Computed values

HfTiAu8Zn6 (Cmmm) / PBEsol / DOS near E<sub>F</sub> (about ±0.4 eV) 0.445 states/eV per atom / ΔH<sub>mix</sub> relative to TiAu<sub>4</sub>Zn<sub>3</sub> (Cmmm) and HfAu<sub>4</sub>Zn<sub>3</sub> (Cmmm) -1.545 meV per atom
MgLa2Sn9 (P4/mmm) / PBEsol / DOS near E<sub>F</sub> (about ±0.4 eV) 0.502 states/eV per atom
Ni9Zn2Sb (P4/mmm), P substituting for Sb, 1 in 4 / r2SCAN+rVV10 / DOS near E<sub>F</sub> (about ±0.4 eV) 0.742 states/eV per atom / spin polarization near the Fermi level -46.19 % / total magnetic moment per cell 11.95 μ_B / maximum site-projected spin moment 0.531 μ_B
Mo2Ir3Co3 (P-6m2), Re substituting for Mo (site 1 of 2), 1 in 6 / HSE06 / DOS near E<sub>F</sub> (about ±0.4 eV) 0.360 states/eV per atom / spin polarization near the Fermi level 2.01 % / total magnetic moment per cell 13.72 μ_B / maximum site-projected spin moment 1.929 μ_B
Ni2Co4PdPt (Pm) / TM / DOS near E<sub>F</sub> (about ±0.4 eV) 0.957 states/eV per atom / spin polarization near the Fermi level -62.72 % / maximum site-projected spin moment 1.830 μ_B
Nb5Si3 (Fmmm), Ti substituting for Si (10-fold site), 1 in 12 / r2SCAN / DOS near E<sub>F</sub> (about ±0.4 eV) 0.426 states/eV per atom
Rh<sub>3</sub>La<sub>2</sub>Ge (R-3m), point defect As<sub>Ge</sub>, 1 in every 4 substituted / optB88-vdW / DOS near E<sub>F</sub> (about ±0.4 eV) 0.544 states/eV per atom
Au<sub>3</sub>Pd<sub>4</sub>Ti (C2/m), point defect In<sub>Au</sub> (next to 4 Au and 8 Pd), 1 in every 12 substituted / PBEsol / DOS near E<sub>F</sub> (about ±0.4 eV) 0.522 states/eV per atom
Cr3Mn3Te8 (R-3m), Mg substituting for Mn (6-fold site), 1 in 6 / r2SCAN+rVV10 / DOS near E<sub>F</sub> (about ±0.4 eV) 0.200 states/eV per atom / spin polarization near the Fermi level 98.38 % / total magnetic moment per cell 41 μ_B / maximum site-projected spin moment 4.387 μ_B
Ti5MoSe8 (P-1), close pair / GFN1-xTB (tight binding) / DOS near E<sub>F</sub> (about ±0.4 eV) 2.383 states/eV per atom
La2Au3Cu (Pmm2) / r2SCAN / DOS near E<sub>F</sub> (about ±0.4 eV) 0.666 states/eV per atom
SnIn<sub>3</sub>Cu<sub>8</sub> (Cm), point defect v<sub>In</sub><sup>0</sup> (next to 12 Cu and 4 In), 36 atoms/cell / HSE12 / DOS near E<sub>F</sub> (about ±0.4 eV) 0.226 states/eV per atom
Al<sub>12</sub>Pt<sub>2</sub>SrBa (I4/mmm) / OFR2 / DOS near E<sub>F</sub> (about ±0.4 eV) 0.279 states/eV per atom
Ti8Ga4CN3 (P-3m1), Al substituting for Ga (site 1 of 2), 25% Al / HSE06 / DOS near E<sub>F</sub> (about ±0.4 eV) 0.294 states/eV per atom
Ca5Ge3O (Fmmm) / TASK / DOS near E<sub>F</sub> (about ±0.4 eV) 0.516 states/eV per atom
Cu<sub>7</sub>Si (Fm-3m) / PBEsol / DOS near E<sub>F</sub> (about ±0.4 eV) 0.286 states/eV per atom